According to DFT (r2SCAN), spinel ZnCo2S4 has a density ρ of 4.70 g/cc, a ΔE vs. competing phases of 6 meV atom⁻¹ and a cohesive energy of 3.87 eV/atom.